formula & space group & system & theory & remark & result & measured \\
\hline
Zn5S2SeTe2 & Imm2, no. 44 & (010) facet, film 4.1 angstroms in thickness & PET-OMat-S+D3(BJ) (machine-learned potential) & - & surface energy σ 0.4 J/m² & - \\
Hf2CN & R-3m, no. 166 & C-site P, on 1 of 7 sublattice sites & DFT (PBE) & doubtful: it includes the strain energy of another functional's geometry & substitution energy E_sub 1.6 eV & - \\
Fe-Co-Ni compound Fe3Co2Ni7 & Pmm2, no. 25 & Ni-site Pt (site 4 of 7), 7.14% Pt substitution & DFT (PBEsol) & - & unit-cell parameter a 3.505 Å; unit-cell parameter b 3.518 Å; lattice parameter c 10.52 Å; average distance from the impurity site to the 12 nearest atoms 2.526 Å; relative change in mean atomic volume 2.118 % & - \\
GeAlAsSe & P4/mmm, no. 123 & (110) facet, film 5.5 angstroms in thickness & optB88-vdW & doubtful: it includes the strain energy of another functional's geometry & surface energy σ 0.4 J/m² & - \\
GdH3O3 & P63/m, no. 176 & (0001) facet, film 7.2 angstroms in thickness & CHGNet 0.3.0 (machine-learned potential) & - & surface energy σ 0.4 J/m² & - \\
indium arsenide InAs & - & (110)-oriented slab, thickness ≈ 9 Å, P substituted for the outermost As & HSEsol & - & electron affinity (EA) 4.0 eV & - \\
MgO & Fm-3m & (110) surface, 8.9 Å film & DFT (PBEsol) & - & surface energy σ 2.3 J/m² & MgO (Fm-3m): mean surface energy 1 J/m² (298 K, in vacuum or inert gas) \\
Si3CGe2 & P3m1 & - & DFT (PBE) & - & DOS within ~0.2 eV of E_F 0.131 states/eV per atom & - \\
rock-salt NbC & Fm-3m, no. 225 & (001) facet, film 8.9 angstroms in thickness & SevenNet-0 (machine-learned potential) & - & surface energy σ 1.4 J/m² & NbC (Fm-3m): mean surface energy 2.35 J/m² \\
Nb2CrMnP2 & Pmn21 & - & AM05 & - & magnetic moment per atom 0.5 μB per atom & - \\
Ni-Fe compound NiFe & - & (110)-oriented slab, thickness ≈ 10 Å, Mn substituted for the outermost Fe & WC & - & workfunction 4.1 eV & - \\
BaYbPBr & R3m & - & HSEsol & 4f levels left out & calculated E_gap 2.0 eV & - \\